With transition-state theory on optB88-vdW//r2SCAN+rVV10, we obtain for the reaction O-[C3H9Si]* + SiH2I2 → O-SiH2I* + [C3H9Si]I at a full inhibitor layer of (dimethylamino)trimethylsilane (bound by SiMe3(NMe2) + H* → SiC3H9* + C2H7N; 2.8 per nm²), less one molecule per cell, on amorphous SiO<sub>2</sub> surface bearing 4.1 OH groups per nm² (1.45 nm² cell, gas at 10 Pa) (remark: not checked against measurements; one patch of a glass that a learned potential made; the slab has a lower form; with estimated vibrations) a base-10 logarithm of the unimolecular rate constant from the adsorbed state in s⁻¹ at 400 °C of -4.9.
Calculations on trichloro(cyclopentadienyl)hafnium adsorbed on a full inhibitor layer of aniline (bound by aniline + OH* → C6H6N* + H2O; 4.2 per nm²) on amorphous HfO<sub>2</sub> surface bearing 6.7 OH groups per nm² (1.19 nm² cell, gas at 10 Pa) with transition-state theory on rev-vdW-DF2//r2SCAN+rVV10 (remark: not checked against measurements; one patch of a glass that a learned potential made; with estimated vibrations) yield a log10(equilibrium coverage) of the molecularly adsorbed species at 250 °C, as a fraction of sites and with reactions neglected of -9.6.
Calculations on the reaction [C2H4S2]H* + Ru(EtCp)2 → [C2H4S2]Ru(EtCp)* + EtCpH (Ru(EtCp)2 = bis(ethylcyclopentadienyl)ruthenium) at a full inhibitor layer of 1,2-ethanedithiol (bound by ethanedithiol → C2H5S2* + ½ H2; 6.1 per nm²), less one molecule per cell, on bare (111) face of copper (1.48 nm² cell) with r2SCAN+rVV10 (remark: not checked against measurements; the reference layer relaxed to a lower form) yield a final-state energy with products adsorbed, relative to reactants at infinite separation of -0.47 eV and an energy of the separated products relative to the separated reactants of 1.64 eV.
With transition-state theory on optB88-vdW//r2SCAN+rVV10, we obtain for MoO2Cl2 adsorbed on a full inhibitor layer of butanal (bound by butanal → C4H7O* + ½ H2; 3.8 per nm²) on bare (0001) face of ruthenium (1.57 nm² cell) (remark: not checked against measurements; with estimated vibrations) a molecular desorption activation energy from the local Arrhenius slope at 400 °C of 1.36 eV, a log10 of the molecular desorption rate constant in s⁻¹ at 250 °C of 4.3, a log10 of the molecular desorption rate constant in s⁻¹ at 400 °C of 7.2 and a log10 of the molecular desorption rate constant in s⁻¹ at 550 °C of 9.0.